| Crystal | Space group | Case | Functional | Remark | Result |
|---|---|---|---|---|---|
| ordered GaAs0.5Sb0.5 | P-4m2, no. 115 | (001) biaxial strain, ε = +1.5% | DFT-PBEsol | - | lowest zone-center optical phonon frequency (negative if imaginary) 46.04 cm^-1; Tr(κ_L)/3 at 300 K 16.68 W m-1 K-1; lattice thermal conductivity perpendicular to the c axis at 300 K 17.75 W m-1 K-1; c-axis lattice thermal conductivity at 300 K 14.55 W m-1 K-1; average lattice thermal conductivity of the isotopically pure crystal at 300 K 16.96 W m-1 K-1 |
| Ga3PAsSb | Cm, no. 8 | - | DFT (r2SCAN) | - | lowest zone-center optical phonon frequency (negative if imaginary) 46.65 cm^-1 |
| Hg3SSe2 | P3m1, no. 156 | - | DFT (r2SCAN) | - | lowest zone-center optical phonon frequency (negative if imaginary) 15.60 cm^-1 |
| LiAlS2 | P63/mmc | - | r2SCAN+D4 | - | lowest zone-center optical phonon frequency (negative if imaginary) -162.3 cm^-1; average ε_∞ 4.551; isotropically averaged refractive index n(λ → ∞) 2.133; birefringence (n_e − n_o) -0.276 |
| YZrIn4 | F-43m, no. 216 | - | DFT-PBEsol | - | lowest zone-center optical phonon frequency (negative if imaginary) -28.73 cm^-1 |
| PbSi3C3Sn | Pm, no. 6 | (001) biaxial strain, ε = -2% | DFT (r2SCAN) | - | lowest zone-center optical phonon frequency (negative if imaginary) 72.14 cm^-1 |
| Al3N2P | P3m1, no. 156 | applied [0001]–[11-20] shear of +3% | DFT (r2SCAN) | - | lowest zone-center optical phonon frequency (negative if imaginary) 70.93 cm^-1 |
| CoAu5 | Cmmm | - | SevenNet-l3i5 (machine-learned potential) | not the ground state; doubtful: it relaxed to a cell whose proportions differ from the given one's by over 8% | lowest zone-center optical phonon frequency (negative if imaginary) 49.68 cm^-1 |
| CsRb2Ir3Se6 | Cm, no. 8 | at the lattice parameters of CsRb2Ir3S6 | hybrid DFT (HSE06) | - | lowest zone-center optical phonon frequency (negative if imaginary) 74.08 cm^-1 |
| ordered Hf0.5Ti0.5Ru | Fm-3m, no. 225 | (001) biaxial strain, ε = +2.4% | DFT (r2SCAN) | - | lowest zone-center optical phonon frequency (negative if imaginary) 164.0 cm^-1 |
| In3Al2P2Sb3 | R3m, no. 160 | (0001) biaxial strain, ε = +1.5% | SevenNet-0 (machine-learned potential) | - | lowest zone-center optical phonon frequency (negative if imaginary) 28.38 cm^-1 |
| Ba3Lu2O7 | I4/mmm, no. 139 | 6 GPa | DFT-PBEsol | - | lowest zone-center optical phonon frequency (negative if imaginary) 60.19 cm^-1 |
| Ag3AlB8 | P6/mmm | - | DFT-PBEsol | - | lowest zone-center optical phonon frequency (negative if imaginary) -72.41 cm^-1 |
| Ga3BNSb3 | Cm, no. 8 | - | DFT (r2SCAN) | - | lowest zone-center optical phonon frequency (negative if imaginary) -55.65 cm^-1 |
| ScGaAl2O6 | R3m, no. 160 | - | DFT-PBEsol | - | lowest zone-center optical phonon frequency (negative if imaginary) 112.6 cm^-1; average ε_∞ 3.955; isotropically averaged refractive index n(λ → ∞) 1.989; birefringence (n_e − n_o) -0.056 |
| La4Se3O4 | Amm2 | -0.8% biaxial strain in the (010) plane | DFT (r2SCAN) | - | lowest zone-center optical phonon frequency (negative if imaginary) 37.24 cm^-1; isotropically averaged refractive index n(λ → ∞) 2.818 |